With r2SCAN, we obtain for Tb₂BC (C2/m) (remark: 4f moments left out) a magnetic moment of 0.0 μB/atom.
Calculations on Hf3Ti2Ga3 (P63/mcm) with r2SCAN (remark: the magnetic order is undecided) yield a magnetic moment of 0.2 μB/atom.
Calculations on Sc2GeSe (I41/amd) with r2SCAN yield a magnetic moment of 0.0 μB/atom.
With r²SCAN+rVV10, we obtain for the Fe-Pt compound FePt₅ (Cmmm) a magnetic moment of 0.9 μB/atom.
With r²SCAN+rVV10, we obtain for rocksalt magnesium telluride a magnetic moment of 0.0 μB/atom.
Calculations on orthorhombic CoLa₂O₄ with r²SCAN+U yield a magnetic moment of 0.0 μB/atom.
With HSEsol, we obtain for BiAsTeSe₂ (R3m) a magnetic moment of 0.0 μB/atom.
Calculations on corundum-type indium oxide with r2SCAN yield a magnetic moment of 0.0 μB/atom.